Simulation summary

- 4H-SiC, As_i defect: r2SCAN (remark: the spin is unsure; a lower state may be missing; the guest may have taken a host atom's site; this charge state isn't settled) As local moment for q = +1 (PAW sphere) 0.00 μB